Simulation summary

Q: What does PBE+D3 give for ordered Ge0.5Si0.5O2(001) surface (P2_1) (thickness t = 14.1 Å) (remark: doubtful: it includes the strain energy of another functional's geometry)?
A: The surface energy σ is 1.53 J/m2.

Q: What does EAM (force field) give for L10 AuAg(110) surface (thickness t = 6.2 Å)?
A: The surface energy σ is 1.03 J/m2.

Task: estimate the PBEsol result for ordered Mg0.6Zn0.4O(100) surface (C2/m) (thickness t = 13.0 Å).
Answer: surface energy σ 2.61 J/m2

Task: estimate the PBEsol result for the (100) surface of Sr2HfZrO6 (I4/m) (5.7 Å film).
Answer: surface energy σ 1.10 J/m2